Simulation summary

Q: What does PBE give for α-MnTe (P6_3/mmc) (remark: doubtful)?
A: The density of states within about 0.2 eV of the Fermi level is 0.137 states/eV per atom.

Q: What does PBE give for 21R-SiC (R3m) (+1.6% biaxial strain in the (0001) plane)?
A: The strain normal to the (0001) plane is -0.294 %.

Task: estimate the PBEsol result for Co2NiSi6 (P-3m1) (-1.5% biaxial strain in the (0001) plane).
Answer: lattice constant a 3.702 Å, lattice constant c 9.348 Å, density 5.164 g/cm³, mean distance to the nearest neighbour 2.275 Å, shortest distance from Ni to its first shell of neighbours 2.295 Å and longest distance from Ni to its first shell of neighbours 2.363 Å

Q: What does MACE-MPA-0 (machine-learned potential) give for Pb2ZrSnO6 (P4/mmm) (under 8 GPa)?
A: The volume is 13.8 Å³/atom.

Q: What does WC give for omeiite (OsAs2)?
A: The calculated smallest direct gap is 0.891 eV.

Q: What does PBEsol give for ordered Sn0.4Ge0.6Se (C2/m) (+2% equibiaxial strain in (001))?
A: The lattice constant a is 13.73 Å, the lattice constant b is 4.114 Å, the lattice constant c is 9.727 Å, the density is 5.895 g/cm³, the mean distance to the nearest neighbour is 2.791 Å and the shortest distance from Sn to its first shell of neighbours is 2.859 Å.

Q: What does PET-OMat-S+D3(BJ) (machine-learned potential) give for InGaAlSb3 (Cm)?
A: The lowest optical phonon at the zone centre (negative if imaginary) is 28.00 cm⁻¹.

Q: What does PBE give for ordered AgTa0.5Nb0.5O3 (Cm)?
A: The mean electron mass is 0.37 m_e.

Task: estimate the PBE result for ordered AlP0.25As0.5Sb0.25 (Cm).
Answer: lowest optical phonon at the zone centre (negative if imaginary) 63.40 cm⁻¹

Task: estimate the PBEsol result for Ga2Al2PAs3 (P-4m2) (+1% biaxial strain in the (001) plane, other dimensions held) (remark: without LO-TO splitting).
Answer: top optical phonon 408 cm-1

Q: What does MACE-MPA-0 (machine-learned potential) give for TaNbMo2P4 (Amm2) (+1.5% biaxial strain in the (001) plane)?
A: The energy relative to the unstrained cell is 8.472 meV/atom and the mean in-plane stress, positive in tension is 5.935 GPa.

Q: What does PET-OMat-S (machine-learned potential) give for MoP (P-6m2) (+2.4% equibiaxial strain in (0001))?
A: The lowest optical phonon at the zone centre (negative if imaginary) is 344.9 cm⁻¹.

Q: What does r2SCAN give for ordered MgS0.25Se0.5Te0.25 (P3m1)?
A: The calculated band gap is 2.24 eV.

Task: estimate the PBEsol result for anatase-type ZrO2 (-0.75% uniaxial strain parallel to [001]).
Answer: lattice constant a 4.011 Å, lattice constant c 10.58 Å, density 4.809 g/cm³, mean distance to the nearest neighbour 2.068 Å, shortest distance from Zr to its first shell of neighbours 2.068 Å and longest distance from Zr to its first shell of neighbours 2.140 Å
Experimentally, unstrained ZrO2 (monoclinic, P21/c) has a density of 5.82 g/cm³.

Task: estimate the HSE06@PBE result for ZrSi2N4 (Pm).
Answer: calculated smallest direct gap 3.392 eV

Q: What does PBEsol give for TaW2ReS8 (P-6m2)?
A: The net moment is 0.04 μB/atom.